DFT results

F at the (11-23)[1-100] symmetric tilt grain boundary in hcp Ru, substituting on the most open Ru site, one solute atom per 0.83 nm² by r²SCAN (remark: this method missed its lab check) => solute binding energy relative to a substitutional site in bulk Ru, negative if bound -1.59 eV